{"formula": "AlCa₆Sb₂", "sg": "P6̄2m, No. 189", "xc": "r2SCAN+rVV10", "slope of ln(magnetic moment) vs. ln(volume)": -0.08, "B [GPa]": 36.7}
{"formula": "Y3Fe2Si4", "sg": "C2/m", "xc": "r²SCAN", "slope of ln(magnetic moment) vs. ln(volume)": 1.46, "B [GPa]": 97.5}
{"formula": "Ag₂Eu", "sg": "Imma, No. 74", "xc": "r²SCAN", "slope of ln(magnetic moment) vs. ln(volume)": 0.00, "B [GPa]": 50.9}
{"formula": "Co₃Ga₄Ni", "sg": "P4/mmm, No. 123", "xc": "r²SCAN", "slope of ln(magnetic moment) vs. ln(volume)": 2.28, "B [GPa]": 178}